Simulation summary

Pnma InSbS3(001) on Ia-3 La2O3(110) was studied in r2SCAN+rVV10, where its work of separation equals 0.53 J/m², its shortest distance across equals 1.99 Å and its interface dipole equals 1.87 eV.
Within r2SCAN+rVV10, InGaO₃(101̄0) with a Hf(101̄1) overlayer is found to have a shortest distance across of 1.90 Å and an interface dipole of -0.37 eV.
Within r2SCAN+rVV10, Fddd TiSi2(001) on I41/a BaMoO4(001) is found to have a shortest distance across of 1.74 Å and an interface dipole of 0.66 eV.
Cu(111) on LaAlO3(11−20) (rhombohedral perovskite structure) was studied in r2SCAN+rVV10, where its spacing equals 2.00 Å.
Nb5Si3 on Si(001), with segregated Zn was studied in DFT-r2SCAN, where its interface energy equals 1.48 J/m².
Within r2SCAN with hybrid band edges, the amorphous AlGaO₃–GaN interface (remark: a learned potential made the glass; this method failed a lab check: barrier for electrons) is found to have an electron barrier of 1.221 eV.
Within DFT-r2SCAN, crystalline Be on amorphous HfO2 with 4.5 O/nm² between them (remark: a learned potential made the glass) is found to have a work function of the parted electrode of 4.088 eV and a unrelaxed work of separation of 2.972 J/m².
Within r2SCAN+rVV10, GaP(110) with an AlSb(110) overlayer is found to have a work of separation of 0.89 J/m², a shortest distance across of 2.40 Å and an interface dipole of -0.13 eV.
Within r2SCAN+rVV10 with dielectric-dependent hybrid r2SCAN band edges, P-4m2 Si3Ge(110) [diamond structure (100)] on I-42d MgGeP2(100), fit 2 (remark: not checked against measurements) is found to have a valence offset (film less substrate) of 0.76 eV and a conduction offset (film less substrate) of -0.70 eV.
a W(110)/HfN(110) stack was studied in r2SCAN+rVV10, where its work of separation equals 4.34 J/m², its work of adhesion (at most twice the metal's surface energy) equals 4.34 J/m², its contact angle equals 84 degrees and its spacing equals 2.23 Å.
P4/mmm TaRu(110) on Fm-3m Co(111) was studied in r2SCAN+rVV10, where its work of separation equals 4.91 J/m², its shortest distance across equals 2.44 Å and its contact potential equals -0.45 eV.
Nb₅Si₃ on AlN(101̄0) was studied in DFT-r2SCAN, where its interface energy equals 2.62 J/m².
Within r2SCAN with HSE06 band edges, amorphous SiO₂ with a Zr₃Co metal gate (remark: a learned potential made the glass; doubtful) is found to have a hole barrier of 5.647 eV.
Within r2SCAN+rVV10, ferroelectric orthorhombic ZrO₂(110) with a ScAl₃(110) overlayer is found to have a shortest distance across of 1.80 Å and an interface dipole of 1.39 eV.
Te₂O₅(100) with a Ca₂Si(001) overlayer was studied in r2SCAN+rVV10, where its work of separation equals 4.94 J/m², its shortest distance across equals 1.66 Å and its interface dipole equals -3.07 eV.
Within DFT-r2SCAN, Er on InGaAs₂(001) is found to have an interface energy of -3.10 J/m².
HfNI on HfSSe was studied in r2SCAN+rVV10, where its binding energy equals 14.70 meV/Å², its spacing equals 3.632 Å and its interface dipole equals -0.111 eV.
Within r2SCAN+rVV10, WN(0001) with a W₅Si₃(110) overlayer is found to have a work of separation of 6.24 J/m², a shortest distance across of 2.56 Å and a contact potential of -0.66 eV.
Within r2SCAN+rVV10 with HSE06 band edges, the YbHg(110)/PbSe(110) contact (remark: this method failed a lab check: a barrier's change between two metals on one substrate) is found to have a hole barrier of 0.72 eV.
Within r2SCAN+rVV10 with HSE06 band edges, monolayer MoSeS stacked on monolayer Bi₂Te₃ (remark: this method failed a lab check: barrier for holes) is found to have a hole barrier from the lower sheet into the upper of 0.611 eV.
Within r2SCAN+rVV10, bilayer TiCl₂ is found to have a work of separation of 0.201 J/m², a shear stiffness of 12.2 GPa/nm and a gap between the layers' outermost nuclei of 3.016 Å.
Within r2SCAN+rVV10 with HSE06 band edges, the PaOBr₃(001)/GaAs(110) interface is found to have a valence offset (film less substrate) of -2.20 eV and a conduction offset (film less substrate) of -0.70 eV.
the Cd-for-Al or Cd-for-Ga substitution at the heterointerface of Al₀.₅Ga₀.₅As on (001)-oriented GaAs (incorporated dose: 1.56x10^14 at/cm2) was studied in DFT-HSE06, where its segregation energy (from the interior of GaAs) equals 0.01 eV, its segregation energy (from the interior of Al0.5Ga0.5As) equals -0.04 eV and its partition energy (inside Al0.5Ga0.5As less inside GaAs) equals 0.05 eV.
R-3m SrSn2As2(0001) on Pm-3m ScRh3(111) was studied in r2SCAN+rVV10, where its work of separation equals 1.94 J/m², its shortest distance across equals 2.58 Å and its contact potential equals -0.61 eV.